- Ta2Ir3Zn2 (space group I4/mmm): r2SCAN computed band gap E<sub>g</sub> 0.00 eV